DFT results

| formula | symmetry | case | method | remark | result |
|---|---|---|---|---|---|
| YRh3B2 | P6/mmm | (10-10) surface, ending in YRh over B | r2SCAN | - | work function 4.3 eV |
| y-Y2Si2O7 | - | F dopant on an O site (FO), Wyckoff position 4f (0.33, 0.08, 0.59) | r²SCAN with HSE06 band edges | further charges may be stable | trap level Et − Ev (-/+) 5.10 eV; trap depth Ec − Et (-/+) 1.97 eV |
| Na2Pr4O2Cl9 | P21/m | (10-1) surface, ending in 2 Cl over Cl | r2SCAN | 4f levels left out | lowest empty surface level below the bottom of the conduction band 0.20 eV; tensile surface stress τ averaged over in-plane directions 0.6 N/m |
| AgNb2Se4S2 | No. 12 | - | r²SCAN+rVV10 | - | interlayer distance in the bulk crystal 6.06 Å; shortest interatomic distance between layers 3.57 Å |
| MgZnPtO4(101) surface | No. 74 | top layer half a layer of Mg, then Zn, from the bulk band edges | r2SCAN | - | conduction band minimum below the vacuum level 2.7 eV |
| TiO2 | No. 141 | Ca hopping between interstitial positions, anatase, q=+2 | r2SCAN | - | 3D migration energy barrier Em 0.75 eV |
| CuxAg1−xAlS2 (x = 0.875) | No. 122 | randomly mixed alloy | r2SCAN | - | ΔHf -1.0 eV per atom |
| K3Os(SO2)(CN)4·H2O(001) surface | No. 2 | top layer 2 K, then 2 N, from the bulk band edges | r²SCAN+rVV10 | - | E_vac − E_VBM 4.7 eV |
| Al2WO6(110) surface | No. 136 | top layer O (out of 3 O), then 2 O (out of 3 O) and Al4W2O6, from the bulk band edges | r2SCAN | - | E_vac − E_VBM 8.0 eV |
| ScPd2Sn0.75Al0.25 | No. 225 | randomly mixed alloy | r2SCAN | - | avg. NN spacing (Pd–Sn) 2.85 Å; avg. NN spacing (Pd–Al) 2.70 Å |
| C9H7NO4Zn | No. 15 | vacant H site (VH), 8f site at (0.23, 0.17, 0.12), in equilibrium with the host's decomposition products | r²SCAN+rVV10 with HSE06 band edges | - | defect formation energy E^f for a mid-gap Fermi level 1.30 eV |
| Ca4Bi2O | I4/mmm | self-trapped electron | r²SCAN+rVV10 | no self-trapped carrier was found | self-trapping energy 0.00 eV |
| BaLa2PdO5 | No. 127 | Mg dopant on a La site (MgLa) | r²SCAN with HSE06 band edges | further charges may be stable | luminescence band width at room temperature for capture of an electron by the defect with charge 0 0.56 eV |
| Cu2CdSiSeS3 | Cm | (111) surface, ending in S over Si, from the bulk band edges | r2SCAN | - | E_vac − E_VBM 5.3 eV |
| ScCo3Si2(0001) surface | No. 191 | top layer half a layer of ScSi2, then 3 Co | r2SCAN | - | displacement of surface scandium atoms away from the middle of the slab -0.51 Å; displacement of surface silicon atoms away from the middle of the slab -0.07 Å |
| CsSi(P2O7)F | P21 | (001) surface, ending in O over Cs, from the bulk band edges | HSE06 | - | conduction band minimum below the vacuum level 0.3 eV |